Simulation summary

With DFT (r2SCAN), we obtain for V₅Ge₂Si in I4/mcm (remark: The state that began with all its spins parallel has lost its moments, and lies 6.4 meV per spin above this order in r2SCAN, which is far less than parallel spins do in the model. So its spins don't follow the model, and none of these values can be relied on) a lowest magnon velocity of 110 km/s. With HSE06 with spin–orbit coupling, we obtain for hole-type charge carriers in Rb₂Hg₂PdBr₈ in C2/m a thermoelectric power at 300 K and a carrier density of 1e+18 cm⁻³ of 676 μV K⁻¹, a thermoelectric power at 300 K and a carrier density of 1e+19 cm⁻³ of 477 μV K⁻¹, a thermoelectric power at 300 K and a carrier density of 1e+20 cm⁻³ of 279 μV K⁻¹ and a thermoelectric power at 300 K and a carrier density of 1e+21 cm⁻³ of 79 μV K⁻¹. Calculations on chromium(III) carbodiimide in R-3c (calculated at 600 K) with DFT (r2SCAN) yield an a-axis lattice thermal conductivity of a single 100 nm grain of 8.1 W/(m·K), a lattice thermal conductivity κL of an individual 100 nm crystallite along the b axis of 8.1 W/(m·K) and a κL along c in a single 100 nm grain of 8.5 W/(m·K). With r2SCAN+rVV10, we obtain for Sr₅As₂OSe in Cmc2₁ a one-dimensional rms displacement of Sr atoms at 0 K of 0.045 Å, a one-dimensional rms displacement of As atoms at 0 K of 0.046 Å, a one-dimensional rms displacement of O atoms at 0 K of 0.065 Å and a one-dimensional rms displacement of Se atoms at 0 K of 0.045 Å. Calculations on Ba3Pd3Au in C2/m with DFT (r2SCAN) yield an Au-site Vzz of 31.2 ×10²¹ V/m², a η of the EFG at Au of 0.13, an unsigned quadrupole coupling constant (QCC) of Au of 413 MHz and a highest NQR transition frequency for Au of 207 MHz. Calculations on La2Au2Ge3 in Cmcm with DFT (r2SCAN) yield an Au-site Vzz of -9.11 ×10²¹ V/m², a η of the EFG at Au of 0.88, an unsigned quadrupole coupling constant (QCC) of Au of 120 MHz and a highest NQR transition frequency for Au of 67.5 MHz. With r2SCAN+rVV10 with HSE06 band edges, we obtain for a vacant Se site (Va_Se) in gamma-gallium monoselenide in R3m (3a site (0, 0, 0.48), most favorable growth conditions for the defect) (remark: further charges may be stable) a formation energy with the Fermi level at midgap of 1.73 eV. With DFT (r2SCAN), we obtain for La4NiCu3 in Pmm2 a magnetization of 0.003 T and a spin polarisation at the Fermi level of 0.0 %. With HSE06 with spin–orbit coupling, we obtain for hole-type charge carriers in Ni3Ti-type HfPd₃ a thermoelectric power at 900 K and a carrier density of 1e+19 cm⁻³ of 6 μV K⁻¹ and a thermoelectric power at 900 K and a carrier density of 1e+20 cm⁻³ of 6 μV K⁻¹. Calculations on the 193Ir Mössbauer spectrum of CaMg4Ir in Pmma with DFT (r2SCAN) yield an Ir quadrupole splitting of -1.17 mm/s, an Ir-site Vzz of -7.54 ×10²¹ V/m² and a η of the EFG at Ir of 0.16. Calculations on Y₄N₂S in C2/m with DFT (r2SCAN) yield a N-site Vzz of 0.23 ×10²¹ V/m², a η of the EFG at N of 0.76, an unsigned quadrupole coupling constant (QCC) of N of 0.113 MHz, a highest NQR transition frequency for N of 0.106 MHz and a η of the EFG at S of 0.71. Calculations on hole-type charge carriers in Bi₈Te₉ in R-3m with HSE06 with spin–orbit coupling yield a peak relaxation-time-normalized power factor at 300 K of 1.6 ×10¹⁰ W/(m K² s) and a peak relaxation-time-normalized power factor at 600 K of 3.9 ×10¹⁰ W/(m K² s).